First-principles data

gaseous SbCl2(NHtBu)⁺ (doublet, cation of: (tert-butylamido)dichloroantimony) was studied in ωB97X-D3(BJ) (remark: the ion is at best metastable), where its Hirshfeld spin population on the tert-butylamido ligand equals 0.94.